Calculated properties

We ran PBEsol on Ca3MnN3 in No. 63 (remark: not the ground state) and found that its max. atomic spin moment ms is 1.567 μB.
When Ba4AlInSn2As2 in Pm is calculated with PET-OMAD-S (machine-learned potential), the E_form is -0.7 eV atom⁻¹.
When SiCl3 in No. 148 (shear strain of +2.25% between the [1-100] and [11-20] directions) is calculated with HSE06+D3, the average nearest-neighbor distance is 2.028 angstrom, the minimum distance from Cl to its nearest neighbors is 2.027 angstrom and the first-shell Cl bond distance (max.) is 2.028 angstrom.
When TaV2C2 in No. 71 is calculated with PBEsol+DMFT, the highest long-lived on-site d-electron moment in the paramagnetic (PM) phase is 0.098 μB, the largest instantaneous d-shell magnetic moment is 1.750 μB and the effective mass enhancement is 1.141.